Calculated properties

CaMnTe2 [C2/m] by revPBE => m_e* 0.57 mₑ
silica (SiO2) [Ima2] by GLLB-SC => m_e* 0.66 mₑ [experiment: SiO2 (amorphous): electron mass 0.5 m_e (film, tunnelling effective mass, thermally grown thin oxide, Fowler-Nordheim tunnelling)]
ordered Na0.5Li0.5Cl0.5Br0.5 [R3m], [0001] axis strained uniaxially by -1.5% by GGA-PBE => m_e* 0.39 mₑ
AgORb [I4/mmm], under biaxial strain of -1% in the (001) plane by GGA-PBE => m_e* 0.54 mₑ
Na4O3Pb [Cc] by LDA => m_e* 1.69 mₑ
BInN2 [P-4m2] by LDA => m_e* 0.19 mₑ
K2ZnZrO4 [F-43m] by GGA-PBE => m_e* 0.51 mₑ
ordered MoSe1.75S0.25, free-standing 2D crystal, under an in-plane biaxial strain of +1% by GFN1-xTB (tight binding) => m_e* 0.57 mₑ
GePb2S3 [P3m1] by GGA-PBE (remark: doubtful: the gap is so narrow that the bands may be inverted) => m_e* 0.15 mₑ
MgGe2O5 [P-1] by GGA-PBEsol => m_e* 0.31 mₑ
PbSSeSn [Amm2] by rev-vdW-DF2 (remark: doubtful) => m_e* 0.21 mₑ
Na2S3 [Cmc21] by GGA-PBE => m_e* 0.53 mₑ
CO8SiSn2 [C2] by GGA-PBE => m_e* 0.56 mₑ
HfSe2SnTe2 [C2], [100] axis strained uniaxially by -1.5% by GGA-PBE => m_e* 0.59 mₑ
O6Pb2ScTa [Pmm2], under biaxial strain of +2% in the (001) plane by LDA => m_e* 0.31 mₑ
rock-salt silver bromide, (111)-plane biaxial strain: +1%, cell clamped out of plane by GGA-PBEsol => m_e* 0.18 mₑ [experiment: unstrained AgBr (Fm-3m): electron mass 0.289 m_e (polaron mass, low temperature, cyclotron resonance)]
AlInO3 [R3c], under biaxial strain of -2% in the (0001) plane by GGA-PBEsol => m_e* 0.30 mₑ
HgIPSr [Pmm2] by PBE+D3(BJ) => m_e* 0.29 mₑ
Ge2N8PbSi3 [Pm] by GGA-PBE => m_e* 0.45 mₑ
lead indium niobate (Pb2InNbO6) [P4/mmm] by GGA-PBE => m_e* 0.43 mₑ
magnesium oxide (MgO) [Fm-3m], under biaxial strain of +2% in the (001) plane by GGA-PBEsol => m_e* 0.33 mₑ
HfO8Ti2V [Cm] by GGA-PBEsol (remark: doubtful: the gap is so narrow that the bands may be inverted) => m_e* 5.09 mₑ
ordered Na0.5Li0.5SbSe2 [Pmm2], uniaxial ε_[001] = +2%, ε_⊥ = 0 by r²SCAN (remark: doubtful) => m_e* 0.06 mₑ
Cl2OSr2 [Cmmm], under 6 GPa by GGA-PBE => m_e* 0.62 mₑ
NbO6ScSr2 [P4/mmm] by GGA-PBE (remark: doubtful) => m_e* 0.42 mₑ
ordered MgSn0.5Si0.5O3 [R3], under biaxial strain of -1.5% in the (0001) plane by r²SCAN => m_e* 0.41 mₑ
ordered Mg0.375Cd0.125Zn0.5O [Pm], [001] axis strained uniaxially by +1% by GGA-PBEsol => m_e* 0.20 mₑ
wurtzite AlN [P63mc] by PBEsol+D3 => m_e* 0.36 mₑ
LiAlSn2O6 [Pmm2] by LAK => m_e* 0.27 mₑ
AlGa2LuO6 [Cm] by mBJ => m_e* 0.44 mₑ
MgMoO4 [Cmcm] by PBEsol+U (remark: doubtful) => m_e* 3.11 mₑ
NbO5Ta [Pm], (001)-plane biaxial strain: +3%, cell clamped out of plane by GGA-PBE (remark: doubtful) => m_e* 0.47 mₑ